Within r2SCAN+rVV10, orthorhombic Zn5In4As4Te5(1 1 0) surface [No. 44] is found to have an E_surf of 0.65 J m⁻².